Calculated properties

[ωB97X-D3(BJ)] the reactant complex of the gas-phase protolysis ZrCl4 + CH3CH(CH3)OH → Zr(CH3CH(CH3)O)Cl3 + HCl, singlet: H-Cl bond distance (bond that forms during the reaction) = 2.67 Å, bond order (Mayer) of the H–Cl bond formed on going from reactants to products = 0.00
[r2SCAN meta-GGA] initially clean asymmetric-dimer Si(100)-p(2×2) with Br added to a coverage of 1.7 × 10¹⁴ atoms/cm², recoil ejection of SiBr from the surface, center-of-mass impulse on SiBr along the outward normal, with its Si atom 2.08 Å below the highest atom and 3 Si-Si bonds to the substrate, cell area 1.18 nm², T = 0 K (remark: Bader's method divides the host's own bonds unreliably): net Bader charge of the kicked silicon atom prior to recoil = 0.66 e, average Bader charge on the bonded Si neighbours prior to recoil = 0.14 e
[r2SCAN+rVV10//rev-vdW-DF2] CH3CH2OH* → CH3CH2O* + H* step on the (0001) facet of Ru precovered with 1.3 hfac per nm², 1.59 nm² cell, hfac: hexafluoroacetylacetonate (remark: not checked against measurements): reaction energy with each species adsorbed separately = -0.51 eV
[B3LYP-D4/C-PCM] first transition state in the aqueous oxidation of the Si-H bond of Si(OH)3-H by H2SO5, 3 further explicit waters, etchant at 1 mol/L, its parts already together, multistep oxidation; at this point: Si-O forms and 2 H transfers: internuclear distance of the scissile Si–H bond to the leaving group = 1.463 Å, absolute value of the imaginary frequency = 64 cm^-1, internuclear distance of the nascent Si–O bond = 2.383 Å, attack angle relative to the bond to the leaving group = 75 deg
[detailed balance with unit sticking on rev-vdW-DF2] Ni(CO)4 adsorbed on the Al-terminated NiAl(100) surface (remark: this method missed its lab check on binding energies; some starts fell apart, so it may be short-lived): log10 of the desorption rate constant in s⁻¹ at 200 °C = -3.7, log10 of the desorption rate constant in s⁻¹ at 300 °C = 0.2, log10 of the desorption rate constant in s⁻¹ at 400 °C = 2.9
[PBEsol on rescaled r2SCAN geometries] an extra Ar atom in amorphous TiN, mean over cells, without zero-point energy (remark: not checked against measurements; leaves out a cell with no converged saddle; for H in metallic glasses such barriers are mostly above the measured ones; a learned potential made the glass): solution energy plus diffusion barrier per atom, from Ar gas = 7.06 eV
[transition-state theory on r2SCAN+rVV10] one Si atom on free-standing monolayer 1H-WS2 with one S vacancy in the upper face (remark: not checked against measurements; bonds of the sheet break open; the atom probably desorbs more easily than it passes; assumes that the spin changes freely; rough, by a factor of ten or more; no tunnelling): log10 k_pen (s⁻¹), from where it lands from above, 25 °C = -62.3, log10 of the prefactor for crossing the barrier through the sheet in s⁻¹ (from where it lands from above, 25 °C) = 12.4, log10 k_pen (s⁻¹), from where it lands from above, 400 °C = -20.6, log10 of the prefactor for crossing the barrier through the sheet in s⁻¹ (from where it lands from above, 400 °C) = 12.5
[rev-vdW-DF2] the reaction cyclo[C(CH2CH3)CH2CH2CH2CH2]* → cyclo[C(CH2CH3)CH2CH2CH2CH]* + H* on Co/Si-terminated CoSi2(110): d(C–H) at the transition state for the bond being cleaved = 1.50 Å, rigid-slab imaginary frequency at the first-order saddle point, given as a positive number = 612 cm^-1, total net Bader charge of the adsorbed species in the TS geometry = -0.21 e, E_ZPE(TS) − E_ZPE(IS) = -0.12 eV
[HSE06 ΔSCF on r2SCAN geometries] GaAs, As-site Te complexed with Ga-site Zn, charge 0, atom: As with 1 Zn at 2.41 Å and 3 Ga at 2.43 Å, 2.4 Å from the defect (remark: such values missed their lab check; one k-point can split like atoms by about 0.3 eV): As 3d XPS chemical shift relative to the defect-free host = -0.28 eV
[rev-vdW-DF2//r2SCAN+rVV10] initially bare rutile GeO2(110), after replacing 5.6 O per nm² by 2 F each, reaction O(surface) + 2 HF(g) → 2 F(surface) + H2O(g), 1.07 nm² cell (remark: not checked against measurements; sensitive to the slab's thickness): average reaction energy from zero to this coverage = -0.95 eV, mean energy of reaction for raising the coverage from 3.7 per nm² to this value = -0.60 eV
[harmonic transition-state theory on optB88-vdW//rev-vdW-DF2] N2O* → N2* + O* step on the (111) facet of Rh precovered with 1.3 hfac per nm², 1.57 nm² cell, hfac: hexafluoroacetylacetonate (remark: the same calculation in rev-vdW-DF2 missed its lab check on clean surfaces' barriers): base-10 logarithm of the forward reaction rate constant in s⁻¹ at 200 °C = 12.5, base-10 logarithm of the forward reaction rate constant in s⁻¹ at 300 °C = 12.6, base-10 logarithm of the forward reaction rate constant in s⁻¹ at 400 °C = 12.7, log10(k_rev/s⁻¹) at 300 °C, per site at unit coverages = -11.3, log10 of the reactive sticking coefficient at 300 °C, neglecting site blocking by the layer = 0.0
[RPBE//rev-vdW-DF2] SiH2Cl adsorbed on Si-terminated NbSi2(10-12) precovered with 16.9 Nb per nm², 1.53 nm² cell (remark: the same calculation in rev-vdW-DF2 missed its lab check on clean surfaces; the surface itself rearranges; the layer rearranges into a lower form than its reference; an adsorbed state may be short-lived; the layer is metastable): energy of formation from SiH4(g), HCl(g) and H2(g) = -2.32 eV, change in E_ads with respect to the pristine surface (positive = less strongly bound) = -1.30 eV